Computed values

Task: estimate the LAK on r²SCAN geometries result for a Zn atom (with a share of the trapped electrons; neighbours O at 1.97, 2.01 and 2.03 Å; nearest metal In at 2.56 Å; 4.76 Å from the defect) at interstitial H (charge -1; as a hydroxyl; nearest metals In at 2.2 Å, Zn at 2.4 Å, Zn at 2.5 Å, In at 2.5 Å and In at 2.9 Å) in a-InGaZnO (In:Ga:Zn = 5:1:6) (remark: such values missed their lab check; a learned potential made the glass; metals trap two of the electrons, and in HSE06 such forms are almost never as stable as charge +1; includes a lasting rearrangement of the glass).
Answer: quadrupole coupling C_Q of ⁶⁷Zn 16.8 MHz and field-gradient asymmetry η 0.74

Q: What does ωB97M-V//PBE0-D3(BJ) give for the gas-phase reaction CF3Cl → CF2Cl + F?
A: The bond dissociation enthalpy at 298 K is 514.9 kJ/mol, the Gibbs energy of reaction at 298 K and 1 bar is 467 kJ/mol, the Gibbs energy of reaction at 500 K and 1 bar is 435 kJ/mol and the Gibbs energy of reaction at 700 K and 1 bar is 402 kJ/mol.

Q: What does PBEsol on HSE06 geometries give for the F_i-Zn_Si complex in Si (charge +1, spin 1, about Cs symmetry, nucleus: Zn with 1 F at 2.09 Å and 3 Si at 2.42 to 2.44 Å, part of the defect, 2.44 Å from the atom with the most spin) (remark: the ground state is unsure; not fully relaxed; sensitive to the k-mesh)?
A: The quadrupole coupling eQVzz/h of ⁶⁷Zn is 31.8 MHz and the net spin on the atom (in its Voronoi cell) is 0.155 electrons.

Q: What does rev-vdW-DF2 give for Al/Rh-terminated RhAl(110) with one Rh atom 0.2 Å below the surface replaced by B (remark: this method missed its lab check on pure metals)?
A: The substitution energy (B taken from gaseous BH3 minus 3/2 H2, Rh returned to solid Rh) is 2.12 eV and the segregation energy (from the like site 4.3 Å deep, negative if this site is favored) is -1.28 eV.

Q: What does DFT (r2SCAN) give for the Ti_Mg-B_Mg complex in MgO (charge +2, C1 but nearly Cs symmetry, local vibrational mode: the 4th highest of 4)?
A: The share of the mode's kinetic energy (on the defect's B) is 0.57, the share of the mode's kinetic energy (on an O 1.41 Å from the defect's B, the highest in share of 3 such) is 0.08, the share of the mode's kinetic energy (on an O 1.41 Å from the defect's B, the 2nd highest in share of 3 such) is 0.08, the share of the mode's kinetic energy (on an O 1.41 Å from the defect's B, the 3rd highest in share of 3 such) is 0.08 and the angle of the motion from a ⟨111⟩ direction (for the defect's B) is 0 degrees.

Task: estimate the r²SCAN+rVV10//rev-vdW-DF2 result for NO* on Al/Ni-terminated NiAl(110) (slab area 0.94 × 10⁻¹⁴ cm² per cell) (remark: not checked against measurements; at best metastable in rev-vdW-DF2).
Answer: mean adsorption energy per adsorbate (negative if bound) (12.8 per nm²) -1.50 eV

Task: estimate the r²SCAN+rVV10 on rescaled PBEsol geometries result for the step along [1-10] on the (110) surface of MoSi2 (C11b structure, unreconstructed, one layer high, from the vicinal (1 1 -1) surface with terraces 7.8 Å wide, second lowest-energy edge termination in PBEsol at midway chemical potentials, whose least coordinated atom is Si with 5 neighbours, stoichiometric) (remark: this method missed its lab check).
Answer: step formation energy per period 693 meV and step formation energy per length 153.2 meV/Å

Q: What does DFT (r2SCAN) give for an O atom (bonded to 4 In at 2.05 to 2.34 Å) in amorphous form of In2O3 (defect-free, melt-quenched sample 1) (remark: such values missed their lab check; a learned potential made the glass; the sign means little, as η is near 1)?
A: The quadrupole coupling C_Q of ¹⁷O is -3.20 MHz and the field-gradient asymmetry η is 0.97.